Computed values

transition-state theory on ωB97M-V//r2SCAN+rVV10 run on amorphous SiO2 surface bearing 4.1 OH groups per nm², reaction [C4H10O2Si]H* + Ru(EtCp)2 → [C4H10O2Si]Ru(EtCp)* + EtCpH (Ru(EtCp)2 = bis(ethylcyclopentadienyl)ruthenium) at a full inhibitor layer of butyltrihydroxysilane (bound by Si(nBu)(OH)3 + H* → SiC4H11O2* + H2O; 2.8 per nm²), less one molecule per cell,, at a gas pressure of 10 Pa, in a 1.45 nm² simulation cell (remark: not checked against measurements; an unconfirmed saddle; one patch of a glass that a learned potential made; the product can fall back, so it assumes a further step that takes 1 s; the separated products may be too high; the slab has a lower form; with estimated vibrations) finished: log10 of the net rate per site in s⁻¹ at 150 °C, ignoring competing reactions = -19.8, log10 of the net rate per site in s⁻¹ at 250 °C, ignoring competing reactions = -16.2, log10 of the net rate per site in s⁻¹ at 350 °C, ignoring competing reactions = -14.0
PBE0-D3(BJ)//ωB97X-D3(BJ) run on gas-phase dissociative ionization e⁻ + InMe2(NMe2) → InMe(NMe2) + CH3⁺ + 2 e⁻ (remark: not checked against measurements) finished: reaction threshold energy from thermochemistry at 0 K = 12.62 eV
rev-vdW-DF2 run on RhCl(PF3) adsorbed on Rh(111) finished: net adsorbate charge (Bader partitioning of the electron density) = -0.26 e, work function change upon adsorption at one adsorbate per 1.01 nm² = 0.19 eV, highest harmonic vibrational frequency of the adsorbate = 788 cm⁻¹
HISS run on near-interface oxygen vacancy in a-SiO2/a-InGaZnO4, 1.3 Å into the amorphous InGaZnO4 from interface 1, total charge +2, reaction: H in the O vacancy + H on a nearby anion → the vacancy + H2 (remark: one path at one site in one model; not checked against measurements) finished: forward reaction barrier = 0.68 eV, reverse barrier = 0.18 eV, reaction energy = 0.50 eV